First-principles data

Ti3Ta5 (P4/mmm) / MACE-MPA-0 (machine-learned potential) (remark: doubtful: it relaxed to a cell whose proportions differ from the given one's by over 8%) / E_form 0.08 eV/atom
NbMn₂Te₆ (C2/m) / r2SCAN+rVV10 (remark: doubtful: it includes the strain energy of another functional's geometry) / E_form -0.38 eV/atom
AgAlSiTe₄ (I-4) / DFT-PBEsol / E_form -0.18 eV/atom
Mn₅Pt (C2/m) / PET-OMat-S (machine-learned potential) / E_form -0.11 eV/atom
V₂CrB₆ (P6/mmm) / DFT (LDA) (remark: doubtful: it includes the strain energy of another functional's geometry) / E_form -0.65 eV/atom
Hf₃Zr₃Ru₄Ir₂ (P4/mmm) / r2SCAN+rVV10 / E_form -0.82 eV/atom
Ni6IrCo (P4/mmm) / DFT (r2SCAN) (remark: doubtful: it includes the strain energy of another functional's geometry) / E_form 0.03 eV/atom
Hg3Zn3SSe5 (P3m1) / hybrid DFT (HSE06) / E_form -0.55 eV/atom
Ba₃SiO₅ (I4/mcm) / DFT (LDA) (remark: doubtful: it includes the strain energy of another functional's geometry) / E_form -3.33 eV/atom
YVIr₂Sb₂ (Pmn2₁) / mBEEF (remark: doubtful: it includes the strain energy of another functional's geometry) / E_form -0.79 eV/atom
VMoSi₃C₅ (P3m1) / r2SCAN+rVV10 (remark: doubtful: it includes the strain energy of another functional's geometry) / E_form -0.05 eV/atom
W₃Hf₂Ta₃C₈ (P2/m) / MACE-MPA-0 (machine-learned potential) / E_form -0.48 eV/atom
Al₅GaN₅As (P1) / hybrid DFT (HSE06) / E_form -0.97 eV/atom
Sr₂Au₂AsSb (P-6m2) / DFT (r2SCAN) (remark: doubtful: it includes the strain energy of another functional's geometry) / E_form -1.02 eV/atom
Zr4NiPdP2 (Pm) / DFT-PBEsol / E_form -1.05 eV/atom
Ta₂Ni₃PdAu₂ (Ibam), Ibam atomic arrangement with 25% mixed pairs / DFT-PBEsol / E_form -0.25 eV/atom
Fe₂NiSn₃ (Cmmm) / hybrid DFT (HSE06) / E_form -0.03 eV/atom
ScAuSn₅ (P4/mmm) / DFT (r2SCAN) / E_form -0.06 eV/atom
NiInGaTe4 (I-4) / DFT (r2SCAN) (remark: doubtful: it includes the strain energy of another functional's geometry) / E_form -0.26 eV/atom
InGa3BP5 (R3m) / hybrid DFT (HSE06) / E_form -0.25 eV/atom
BiIn₂SbTe₆ (Cm) / rev-vdW-DF2 / E_form -0.20 eV/atom
BaAlInPo₄ (P4₂22) / DFT (r2SCAN) / E_form -0.79 eV/atom
La₂GaTe (Cmcm) / PET-MAD-S 1.6 (machine-learned potential) / E_form -1.26 eV/atom
Nb₆WSi (Pm-3) / DFT (r2SCAN) / E_form -0.21 eV/atom